First-principles data

1. Sr3MoN4 (space group Pbca): r2SCAN meta-GGA m_e* (DOS) 2.0 m_e, effective DOS N_c (T = 300 K) 7.2e+19 cm^-3, energy of the next conduction band above the lowest one 0.00 eV, m_h 7.1 m_e, hole density-of-states effective mass 8.6 m_e, effective density of states in the valence band at 300 K 6.4e+20 cm^-3
2. Fr2SbF8 (space group C2/m): r2SCAN meta-GGA m_e* (DOS) 16 m_e, effective DOS N_c (T = 300 K) 1.6e+21 cm^-3, separation between the lowest conduction band and the next one of the same spin 2.35 eV, E_CBM(opposite spin) − E_CBM 2.35 eV, hole density-of-states effective mass 21 m_e, effective density of states in the valence band at 300 K 2.4e+21 cm^-3
3. marinite Li2Co(SO4)2: r2SCAN+U m_e* (DOS) 31 m_e, effective DOS N_c (T = 300 K) 4.4e+21 cm^-3, separation between the lowest conduction band and the next one of the same spin 0.88 eV, m_h 5.5 m_e, hole density-of-states effective mass 5.9 m_e, effective density of states in the valence band at 300 K 3.6e+20 cm^-3
4. K2Cu3PdF12 (space group C2): r2SCAN meta-GGA m_e* (DOS) 8.4 m_e, effective DOS N_c (T = 300 K) 6.2e+20 cm^-3, separation between the lowest conduction band and the next one of the same spin 0.01 eV, m_h 35 m_e, hole density-of-states effective mass 13 m_e, effective density of states in the valence band at 300 K 1.2e+21 cm^-3